hexagonal SiC (silicon carbide) [P6_3mc, No. 186], 6H polytype, [0001] uniaxial tension, all other stress components zero by r²SCAN => stiffness of the softest long-wavelength acoustic mode at a tensile strain of 12.5% 110.9 GPa
CeO2 [Fm-3m], fluorite-type structure, in shear on (001) along [110], other stresses relaxed by r²SCAN (remark: past the first instability in r2SCAN) => stiffness of the softest long-wavelength acoustic mode at a shear strain of 21% 26.6 GPa
WC [P-6m2], WC-type structure, under a constant hydrostatic pressure of 4 GPa, in tension along [0001], other stresses relaxed, stress and strain counted from the hydrostatic state by r²SCAN => stiffness of the softest long-wavelength acoustic mode at a tensile strain of 10% 203.1 GPa, stiffness of the softest long-wavelength acoustic mode at a tensile strain of 12.5% 169.0 GPa